Simulation summary

According to DFT-PBEsol, ZnCd2O3 in Cc has a calculated band gap of 0.00 eV.
According to hybrid DFT (HSE06), TiNiCuAl in F4̄3m ((001)-plane biaxial strain: +1%) has a calculated band gap of 0.00 eV.
According to hybrid DFT (HSE06), MoTi₃C₂Si₂ in Pmm2 has a calculated band gap of 0.00 eV.
At the r2SCAN+D3(BJ)+SOC level, TaMo7 in P4/mmm shows a calculated band gap of 0.00 eV.